DFT results

Ce2NiRh5B2 in I4/mmm / PBEsol / net magnetic moment μ 0.1 μ_B/atom
Na2AgTlF6 in R3 / PET-MAD-S 1.6 (machine-learned potential) / atomic volume 15 Å³ per atom
NiPtSi4 in P21212 / HSE06 / bulk modulus K 159 GPa
Ti4NbW3Cu4 in P-1, at 2.5 GPa / HSE06 / atomic volume 15 Å³ per atom